Computed values

Task: estimate the PBEsol result for Sn_In (site 1 of 2) in In₂Al₄N₃P₃ [P1] (1 out of 4).
Answer: density of states within about 0.4 eV of the Fermi level 0.151 states/eV per atom